FeCoAl2 [I4/mmm] was studied in EAM (force field), where its energy relative to the P4/mmm order with 33% unlike pairs equals -6.413 meV/atom.